1. isolated V⁰–Ga⁰ atom pair, putative electronic ground state: scalar-relativistic r2SCAN highest occupied molecular orbital (HOMO) energy at r = 0.25 Å -5.62 eV, highest occupied molecular orbital (HOMO) energy at r = 0.3 Å -5.89 eV, highest occupied molecular orbital (HOMO) energy at r = 0.35 Å -5.21 eV, highest occupied molecular orbital (HOMO) energy at r = 0.4 Å -5.76 eV, highest occupied molecular orbital (HOMO) energy at r = 0.45 Å -5.03 eV, highest occupied molecular orbital (HOMO) energy at r = 0.5 Å -3.86 eV
2. CH2CHCHO + O → CH2CHCO + OH reaction with all species adsorbed on Ru(0001): rev-vdW-DF2 (remark: not checked against measurements) surface reaction energy ΔE, each adsorbate in its own cell 0.38 eV
3. oxygen interstitial (O_i) in a-In-Ga-Zn-O with In:Ga:Zn = 10:1:1, per-site values, averaged: HSE06 (relaxed in HSE06) (remark: a learned potential made the glass; not checked against measurements, and a related check on crystals missed) effective correlation energy U -0.67 eV
4. layer of F adatoms on C54-TiSi2(131) with Si/Ti termination (lattice constants a < b < c), slab cell with a surface area of 1.11 nm²: RPBE//rev-vdW-DF2 (remark: not checked against measurements; the surface itself rearranges; at best metastable in rev-vdW-DF2; may be far too high, as forms that rebuild the surface were set aside) mean formation energy per adsorbate at 18.1 per nm², against F2(g) -3.16 eV
5. gas-phase reaction Li(EtCp) → Li + EtCp: a collision-limit estimate on ωB97M-V//PBE0-D3(BJ) (remark: not checked against measurements) log₁₀ of the upper-bound high-pressure-limit rate coefficient in s⁻¹ at 200 °C -21.2, log₁₀ of the upper-bound high-pressure-limit rate coefficient in s⁻¹ at 300 °C -14.5, log₁₀ of the upper-bound high-pressure-limit rate coefficient in s⁻¹ at 400 °C -9.7
6. dissociation step c-CH(SiI)CHCHCHCH(ad) → c-C5H5(ad) + SiI(ad) on the Si-terminated (011) facet of IrSi (axis convention b < a < c): harmonic transition-state theory on optB88-vdW//rev-vdW-DF2 (remark: the same calculation in rev-vdW-DF2 missed its lab check on barriers; no saddle, as the path falls straight to the products; further bonds break past the saddle) 200 °C forward rate constant, log10(k/s⁻¹) 9.4, 300 °C forward rate constant, log10(k/s⁻¹) 10.1, 400 °C forward rate constant, log10(k/s⁻¹) 10.7
7. a-Si3N4 with an areal density of 4.3 per nm² for NH2 and 4.3 per nm² for NH, reaction [C5H7O2]* + Mo(cht)(CO)3 → [C5H7O2]Mo(cht)(CO)2* + CO (Mo(cht)(CO)3 = tricarbonyl(cycloheptatriene)molybdenum) at a full inhibitor layer of acetylacetone (enol) (bound by Hacac + NH2* → C5H7O2* + NH3; 3.4 per nm²), surface cell area 1.16 nm², p = 10 Pa: transition-state theory on HSE06-D3(BJ)//r2SCAN+rVV10 (remark: not checked against measurements; an unconfirmed saddle; its edge-sharing tetrahedra may be unusually reactive; one patch of a glass that a learned potential made; the slab has a lower form; with estimated vibrations) log10(r_net / s⁻¹) per site at 150 °C, competing reactions neglected -11.3, log10(r_net / s⁻¹) per site at 250 °C, competing reactions neglected -9.3, log10(r_net / s⁻¹) per site at 350 °C, competing reactions neglected -7.9
8. 2H-molybdenum diselenide, interstitial Ta atom: r2SCAN+rVV10 shortest Ta–Se bond length, q = +2 2.58 angstrom, shortest Ta–Se bond length, q = -1 2.32 angstrom
9. an isolated pair of neutral Kr and Cd atoms, lowest electronic state found, relative to the separate atoms: scalar-relativistic LDA (remark: not checked against measurements) V(r = 2.2 Å) 2.227 eV, V(r = 2.4 Å) 1.115 eV, V(r = 2.6 Å) 0.535 eV, V(r = 2.8 Å) 0.229 eV, V(r = 3 Å) 0.070 eV, V(r = 3.25 Å) -0.019 eV
10. SiH4 adsorbed on Si-terminated tetragonal MoSi2(112) precovered with 12.1 O per nm², 1.24 nm² cell: rev-vdW-DF2 (remark: this method missed its lab check on clean surfaces; the surface itself rearranges; the layer has a lower arrangement that the search missed; may include a further rebuilding of the surface; it binds differently on the clean surface) adsorption energy relative to that on the clean surface (positive = destabilized) -0.19 eV
11. protolytic cleavage of a ligand from TaCl5 by CH3CH(CH3)OH yielding Ta(CH3CH(CH3)O)Cl4 and HCl in the gas phase: PW6B95-D3(BJ)//ωB97X-D3(BJ) (remark: the same calculation in ωB97M-V missed its lab check on activation energies) activation enthalpy at 298 K relative to the separated reactants on the singlet surface -15.7 kJ/mol
12. Q³ α-cristobalite SiO2(101) surface (4.9 SiOH nm⁻²), band of the antisymmetric deformation of CH3 bonded to N (the higher in wavenumber of 2 such; 3 modes per cell) at the reacting site after the step O-Hf(C5H5)(NMe2)2* → O-HfH(C5H5)(NMe2)* + MeN=CH2 (earlier: HfCp(NMe2)3 binds at O-H and loses NMe2 as HNMe2), 1.6 nm² per periodic cell: r2SCAN+rVV10 (remark: such values missed their lab check in r2SCAN+rVV10; the product may have lower forms) intensity-weighted centroid of the harmonic frequencies 1489 1/cm, harmonic frequency with H replaced by D 1070 1/cm
13. excess fluorine atom in a-TaN, in one cell, at the most stable site, with nearby atoms Ta 2.16, Ta 2.16, N 2.50 Å away, without zero-point energy: RPBE on rescaled r2SCAN geometries (remark: not checked against measurements; a learned potential made the glass) E_sol (most stable site, per atom, vs. F2 gas) -3.62 eV
14. cyclo[CH(CH3)CH2CH2CH2CH2] adsorbed on Rh(211): rev-vdW-DF2 ΔZPE_ads -0.09 eV, sum of net atomic Bader charges over the adsorbate 0.03 e, work function shift on adsorption at 1 adsorbate per 1.07 nm² -0.68 eV, highest harmonic wavenumber of the adsorbate 2997 1/cm
15. 2H-aluminum nitride, Pt on the Al site, charge -3, atom: N with 3 Al at 1.79 to 1.80 Å, 2.5 Å from the defect: r2SCAN ΔSCF (remark: such values missed their lab check) N 1s BE shift vs. pristine crystal -2.80 eV, N 1s initial-state CLS vs. defect-free bulk -2.49 eV, core-hole screening component of the nitrogen 1s XPS chemical shift vs. the defect-free crystal -0.31 eV
16. short-circuited Mo(110)/Hf0.5Zr0.5O2(001)/Mo(110) capacitor with a polar Pca2_1 film, 8 cation planes thick, ordered alloy, bcc Mo strained to fit the film, abrupt single-domain model, polarization counted from cubic fluorite, with Y in place of all the outermost cations and 1/2 O removed for each outermost cation at its top interface: r2SCAN+rVV10 (remark: not checked against measurements; such voltages were far off in lab checks, mostly with the wrong sign) top-minus-bottom electron barrier asymmetry at D = 0, expressed as a voltage 0.76 V
17. SiH3⁻ + SiH3N fragmentation channel of gas-phase NSi2H6⁻, parent molecule: disilylaminyl radical: ωB97M-V//ωB97X-D3(BJ) (remark: not checked against measurements) reaction energy for dissociation at 0 K 5.60 eV
18. dimerized Si(100) (2×1) with a single F chemisorbed on every dimer atom, one impact of a neutral 5 eV Cl atom, incident along the normal, on a line that passes 1.31 Å from Si 2.5 Å below the top and 0.63 Å from Si 3.9 Å below the top, slab at 0 K, at the moment of the greatest force on the projectile: r2SCAN (remark: not checked against measurements; one trajectory, not a mean) system potential energy measured from that of the unperturbed target and the free projectile 2.36 eV
19. hydrogen interstitial (H_i) in amorphous In-Ga oxide with In:Ga = 1:1, EF at the CBM, referenced to ½H2: HISS (remark: a learned potential made the glass; not checked against measurements) spread (σ) between samples of the formation energy at the lowest-energy site, charge state +1 0.15 eV, standard deviation across samples of the formation energy at the most stable site in charge state -1 (hydride only for charge -1) 0.16 eV
20. rutile TiO2 with 3 Ce for Ti in 8 formula units, one quasi-random cell, stress-free, space group C2, the ideal rutile cell's axes a ≤ b, single domain at 0 K and fixed strain: PBEsol (remark: the same calculation in r2SCAN+rVV10 missed its lab check; the cell is polar, so this may be a frozen ferroelectric's response; undoped rutile TiO2 comes out much too soft) minimum principal static relative permittivity 28.6, intermediate principal static relative permittivity 58.8, max. principal static k-value 59.9
21. amorphous HfO2 with 6.7 OH/nm², full inhibitor layer of trimethylamine (bound by NMe3 → NMe3*), inhibitor coverage 1.7 nm⁻² (molecules), 1.19 nm² cell: ωB97M-V//r2SCAN+rVV10 (remark: r2SCAN+rVV10 missed its lab check on layers' densities and losses; one more molecule would fit; one patch of a glass that a learned potential made; this layer may not form) average ΔE of reaction per molecule -1.06 eV, energy change on re-adsorption of the most loosely bound inhibitor molecule -0.81 eV
22. InGaZnO4 in P2/m, vacancy of O next to a vacancy of Zn, Ga and Zn ordered in rows, charge 0, on the O site with 2 Ga at 1.88 to 2.15 Å and 2 Zn at 1.97 Å, atom: O with 2 Ga at 1.88 to 1.95 Å and 2 Zn at 2.12 to 2.15 Å, 2.3 Å from the defect: HSE06 ΔSCF on r2SCAN geometries (remark: such values missed their lab check) O 1s binding energy shift with respect to the corresponding site in the pristine bulk 0.96 eV, O 1s XPS chemical shift vs. the mean of all oxygen sites in the defect-free crystal 1.02 eV
23. monoclinic AuAl in No. 11, exchange of a host Au atom with a neighboring Au vacancy, hop of 2.96 Å from Au Wyckoff position 2e (closest atom Al, 2.61 Å away) to a symmetry-equivalent position, Δr = (0.38, -0.5, 0.04) in reduced coordinates of the β = 92° cell: PBEsol (remark: not checked against measurements) migration barrier 0.93 eV
24. amorphous indium gallium zinc oxide with an atomic ratio of In:Ga:Zn = 2:3:1, O atom (bonded to 3 In and 1 Zn; 2.65 Å from the defect) at an O vacancy holding one H (charge -1; as H on metal; the missing O was bonded to 2 In, 1 Ga and 1 Zn; nearest metals In at 1.5 Å, In at 1.8 Å, In at 2.6 Å, In at 2.8 Å and Ga at 3.4 Å): r2SCAN (remark: such values missed their lab check; a learned potential made the glass; metals trap two of the electrons, and in HSE06 such forms are almost never as stable as charge +1) NQCC C_Q for ¹⁷O -3.24 MHz, EFG asymmetry parameter η 0.71